crystal & symmetry & functional & electron band mass [m_e] \\
\hline
trigonal Ca$_3$S$_2$Te & P$\bar{3}$m1 & TASK & 0.42 \\